First-principles data

## the reaction CH2CHCH* → CH2CHC* + H* on Ir(211)
optB88-vdW//rev-vdW-DF2 results
remark: not checked against measurements
reaction energy with each species adsorbed separately: -0.14 eV

## bare Ru(0001) facet, reaction NMe2* → NMe* + CH3* (ligand's decomposition on a metal; following HNMe2 → NMe2* + H), lateral cell area of 1.01 nm²
rev-vdW-DF2//r2SCAN+rVV10 results
remark: not checked against measurements
energy of reaction: -0.90 eV
reaction energy to the product at the most stable site found: -1.00 eV

## step in which adsorbed RhCl(CO)2 and adsorbed B react to give adsorbed Rh(CO)2 and adsorbed BCl on Rh(111)
optB88-vdW//rev-vdW-DF2 results
remark: this method puts whole depositions too far uphill
reaction energy with each species adsorbed separately: -0.46 eV

## step in which adsorbed CCCHCHCC and adsorbed O react to give adsorbed CCCHCCC and adsorbed OH on Mo(321)
optB88-vdW//rev-vdW-DF2 results
remark: not checked against measurements
reaction energy with each species adsorbed separately: 0.88 eV

## a-SiO2 slab with 4.1 surface OH per nm², reaction [C2H3O2]* + HfCp2Cl2 → Cl* + [C2H3O2]Hf(C5H5)2Cl (HfCp2Cl2 = dichlorobis(cyclopentadienyl)hafnium) at a full inhibitor layer of acetic acid (bound by AcOH + OH* → C2H3O2* + H2O; 3.4 per nm²), slab cell with a surface area of 1.45 nm²
r2SCAN+rVV10 results
remark: not checked against measurements; one patch of a glass that a learned potential made; the slab has a lower form
reaction energy from the separated reactants to the separated products: 0.36 eV

## Cu (111), bare, reaction [C4H9S]* + Ru(EtCp)2 → EtCp* + [C4H9S]Ru(EtCp) (Ru(EtCp)2 = bis(ethylcyclopentadienyl)ruthenium) at a full inhibitor layer of butanethiol (bound by BuSH → C4H9S* + ½ H2; 6.1 per nm²), less one molecule per cell,, slab cell with a surface area of 1.48 nm²
rev-vdW-DF2//r2SCAN+rVV10 results
remark: not checked against measurements
reaction energy from the separated reactants to the separated products: 2.68 eV

## amorphous HfO2 with 6.7 OH per nm², reaction O-H* + SiMe3(NEt2) → O-SiMe3* + HNEt2 (SiMe3(NEt2) = (diethylamino)trimethylsilane), 1.19 nm² cell
optB88-vdW//r2SCAN+rVV10 results
remark: not checked against measurements; one patch of a glass that a learned potential made
energy change of reaction from isolated reactants to adsorbed products: -1.49 eV
reaction energy from the separated reactants to the separated products: -0.76 eV
reaction energy from the separated reactants to the separated products, with the surface annealed: -0.85 eV
energy required to desorb the gaseous product: 0.73 eV

## the reaction Si2H6* + Cl* → SiH3SiH2* + HCl* on W(110)
RPBE//rev-vdW-DF2 results
remark: not checked against measurements; an adsorbate has partly split
reaction energy with each species adsorbed separately: 1.88 eV